Calculated properties

| Crystal | Case | Method | Remark | Result |
|---|---|---|---|---|
| Ir(111), with a quarter layer of O in fcc hollows (2×2) | N atom (in C3CoNO4; bonded to O and Co, and to Ir of the surface) of reacted Co(CO)3(NO) (split into C2CoNO3 (on Ir) and CO (on Ir and O)), coverage 0.98 per nm² | RPBE ΔSCF on r2SCAN+rVV10 geometries | its lab check passed, but had no case like this; other products may be lower | N 1s BE (vs. E_F, one-point calibration to experiment) 400.01 eV |
| bare AlN(10-10) | N atom (in C9H17N2Zr; bonded to 2 C and Zr, and to Al of the surface; one of 2 alike) of reacted ZrCp(NMe2)3 (split into C9H17N2Zr (on Al and N) and C2H6N (on Al)), coverage 0.59 per nm² | r2SCAN ΔSCF on r2SCAN+rVV10 geometries | its lab check passed, but had no case like this; other products may be lower | N 1s binding energy (referenced to the vacuum level of the adsorbate-free surface, calibrated to one measured line) 403.68 eV; N 1s binding energy shift relative to the substrate peak 2.57 eV; N 1s initial-state shift vs. the substrate line 2.20 eV; N 1s final-state shift vs. the substrate line 0.37 eV |
| clean TiN(100) | surface N atom (bonded to 5 Ti, and to W of the adsorbate; level with the adsorbate-free surface's top heavy atom) beside intact adsorbed WOCl4, θ = 0.86 nm⁻² | PBEsol ΔSCF on r2SCAN+rVV10 geometries | its lab check passed, but had no case like this | N 1s BE (vs. E_F, one-point calibration to experiment) 397.94 eV; N 1s binding energy shift relative to the substrate peak 0.50 eV |
| β-Si₃N₄ (101̄0) with surface densities of 4.5 nm⁻² for NH₂ and 4.5 nm⁻² for NH | surface N atom (bonded to 2 H and Si, and to Al of the adsorbate; donating 2 H bonds to N; 0.1 Å above the adsorbate-free surface's top heavy atom) beside intact adsorbed AlMe2Cl, θ = 0.76 nm⁻² | HSE06 ΔSCF on r2SCAN+rVV10 geometries | its lab check passed, but had no case like this | N 1s binding energy (referenced to the vacuum level of the adsorbate-free surface, calibrated to one measured line) 403.12 eV; N 1s binding energy shift relative to the substrate peak 1.72 eV |
| pristine Cu(111) | N atom (in CH3N; bonded to C, and to 3 Cu of the surface) of the adsorbed product of the step NMe2* → NMe* + CH3* (earlier: NMe2 is adsorbed alone), θ = 1.14 nm⁻² | r2SCAN ΔSCF on r2SCAN+rVV10 geometries | its lab check passed, but had no case like this; the product may have lower forms | N 1s BE (vs. E_F, one-point calibration to experiment) 396.44 eV |
| hydroxylated monoclinic HfO2(-111), with 2.3 terminal OH and 2.3 bridging OH per nm² | N atom (in C16H41HfN4; bonded to H, 2 C and Hf) of reacted Hf(NEt2)4 (turned into C16H41HfN4 (with H from the slab, on O)), coverage 0.57 per nm² | r2SCAN ΔSCF on r2SCAN+rVV10 geometries | its lab check passed, but had no case like this; other products may be lower | N 1s binding energy (referenced to the vacuum level of the adsorbate-free surface, calibrated to one measured line) 404.34 eV |
| clean NiSi(010) surface (indexed in Pnma with b as the shortest axis) | N atom (bonded to 2 C and Hf; one of 2 alike) of intact adsorbed Hf(NMe2)4, θ = 0.44 nm⁻² | RPBE ΔSCF on r2SCAN+rVV10 geometries | its lab check passed, but had no case like this; the thin slab distorts; the surface is metastable, as it has a lower form; partly dissociated, with a bond stretched by over 18% | N 1s BE (vs. E_F, one-point calibration to experiment) 398.06 eV |
| amorphous Si2N2O with 1.7 NH2, 3.4 OH and 3.4 NH per nm² | surface N atom (bonded to 2 H and Si, and to C of the adsorbate; donating an H bond to N; 0.6 Å below the adsorbate-free surface's top heavy atom) beside intact adsorbed acetone, coverage 0.85 per nm² | HSE06 ΔSCF on r2SCAN+rVV10 geometries | its lab check passed, but had no case like this; one small patch, and a learned potential made the glass; the surface is metastable, as it has a lower form | N 1s binding energy (referenced to the vacuum level of the adsorbate-free surface, calibrated to one measured line) 404.87 eV; N 1s binding energy shift relative to the substrate peak 2.61 eV |